Task: estimate the r²SCAN+D3(BJ) result for C₂₀H₁₄N₄ in P-1 (at 6 GPa).
Answer: conduction-band effective mass 1.35 m0

Q: What does LAK give for monoclinic InTaO₄ (-3% uniaxial strain along [100], other dimensions held)?
A: The conduction-band effective mass is 1.15 m0.

Experimentally, BaSnO3 (cubic perovskite, Pm-3m) has an electron mass of 0.19 m_e (film, 1.6e+19 carriers per cm³, n-type, at or below this carrier density).
Q: What does HSE06 give for BaSnO₃ in R-3 (at 10 GPa)?
A: The conduction-band effective mass is 0.37 m0.

Q: What does rVV10 give for SnBrI in Pnma (on the lattice of SnClI) (remark: doubtful)?
A: The conduction-band effective mass is 0.30 m0.